Simulation summary

amorphous InGaZnO4 of low density (5.53 g/cm³), Zn atom (bonded to 4 O at 1.94 to 2.00 Å), defect-free, quenched sample 1; HSE06 on r²SCAN geometries (remark: such values missed their lab check; a learned potential made the glass); electric quadrupole interaction constant C_Q(⁶⁷Zn) 14.9 MHz
amorphous In-Ga-Zn oxide (In:Ga:Zn = 1:1:4), Zn atom (bonded to 4 O; 3.21 Å from the defect) at an O vacancy holding two H (charge +2; as one H on metal and a hydroxyl; the missing O was bonded to 1 Ga and 2 Zn; nearest metals Ga at 1.8 Å, Zn at 1.9 Å, Zn at 2.9 Å, Ga at 3.3 Å and Zn at 3.4 Å); HSE06 on r²SCAN geometries (remark: such values missed their lab check; a learned potential made the glass; the sign means little, as η is near 1); electric quadrupole interaction constant C_Q(⁶⁷Zn) -14.4 MHz
amorphous mixed oxide of indium, gallium and zinc in the atomic proportions 2:1:1, Zn atom (bonded to 4 O; 2.56 Å from the defect) at interstitial H (charge +1; as a hydroxyl; nearest metals Ga at 2.5 Å, Zn at 2.6 Å, In at 2.7 Å, Zn at 2.8 Å and In at 3.0 Å); HSE06 on r²SCAN geometries (remark: such values missed their lab check; a learned potential made the glass; includes a lasting rearrangement of the glass); electric quadrupole interaction constant C_Q(⁶⁷Zn) 31.7 MHz
amorphous mixed oxide of indium, gallium and zinc in the atomic proportions 1:1:2, Zn atom (bonded to 4 O at 1.89 to 2.44 Å), defect-free, quenched sample 5; r²SCAN with semicore states (remark: such values missed their lab check; a learned potential made the glass); electric quadrupole interaction constant C_Q(⁶⁷Zn) 44.5 MHz
amorphous Ga-Zn oxide (Ga:Zn = 1:1), Zn atom (neighbours O at 1.88, 1.94, 1.99 and 2.17 Å; nearest metal Zn at 2.91 Å; 2.65 Å from the defect) at an O vacancy (charge +2; the missing O was bonded to 2 Ga and 1 Zn; nearest metals Zn at 2.7 Å, Ga at 2.7 Å, Ga at 3.1 Å, Zn at 3.7 Å and Ga at 3.8 Å); r2SCAN (remark: such values missed their lab check; a learned potential made the glass); electric quadrupole interaction constant C_Q(⁶⁷Zn) 28.2 MHz; asymmetry parameter η of the electric field gradient tensor 0.54
amorphous mixed oxide of indium, gallium and zinc in the atomic proportions 1:3:6, Zn atom (with a share of the trapped electrons; neighbours O at 1.96, 1.98 and 2.03 Å; nearest metal Ga at 2.52 Å; 1.53 Å from the defect) at an O vacancy (charge 0; the missing O was bonded to 1 Ga and 3 Zn; nearest metals Zn at 1.5 Å, Ga at 1.5 Å, Zn at 2.0 Å, Zn at 2.3 Å and Zn at 3.4 Å); LAK on r²SCAN geometries (remark: such values missed their lab check; a learned potential made the glass); electric quadrupole interaction constant C_Q(⁶⁷Zn) 14.6 MHz; asymmetry parameter η of the electric field gradient tensor 0.31
amorphous indium-zinc oxide (1:2 In:Zn), Zn atom (bonded to 4 O; 3.43 Å from the defect) at interstitial H (charge -1; as H on metal; nearest metals Zn at 1.6 Å, Zn at 1.8 Å, Zn at 2.3 Å, Zn at 3.1 Å and In at 3.3 Å); LAK on r²SCAN geometries (remark: such values missed their lab check; a learned potential made the glass; usually not the lowest form at this charge; includes a lasting rearrangement of the glass); electric quadrupole interaction constant C_Q(⁶⁷Zn) 12.4 MHz
amorphous indium-zinc oxide (1:5 In:Zn), Zn atom (bonded to 4 O; 3.13 Å from the defect) at an O vacancy (charge +2; the missing O was bonded to 4 Zn; nearest metals Zn at 1.7 Å, Zn at 2.1 Å, Zn at 2.9 Å, Zn at 2.9 Å and Zn at 3.0 Å); HSE06 on r²SCAN geometries (remark: such values missed their lab check; a learned potential made the glass); electric quadrupole interaction constant C_Q(⁶⁷Zn) 20.4 MHz
amorphous In-Zn oxide (In:Zn = 1:3), Zn atom (bonded to 4 O; 3.73 Å from the defect) at an O vacancy holding one H (charge +1; as H on metal; the missing O was bonded to 1 In and 3 Zn; nearest metals Zn at 1.9 Å, Zn at 1.9 Å, Zn at 2.5 Å, In at 2.7 Å and In at 3.3 Å); r2SCAN (remark: such values missed their lab check; a learned potential made the glass; the structure isn't a minimum in HSE06); electric quadrupole interaction constant C_Q(⁶⁷Zn) 14.7 MHz; asymmetry parameter η of the electric field gradient tensor 0.71
amorphous gallium-zinc oxide (1:2 Ga:Zn), Zn atom (bonded to 4 O at 1.89 to 2.16 Å), defect-free, quenched sample 1; LAK on r²SCAN geometries (remark: such values missed their lab check; a learned potential made the glass); electric quadrupole interaction constant C_Q(⁶⁷Zn) -16.9 MHz
amorphous Ga-Zn oxide (Ga:Zn = 1:5), Zn atom (bonded to 5 O at 1.95 to 2.28 Å), defect-free, quenched sample 1; r2SCAN (remark: such values missed their lab check; a learned potential made the glass); electric quadrupole interaction constant C_Q(⁶⁷Zn) -26.1 MHz; asymmetry parameter η of the electric field gradient tensor 0.75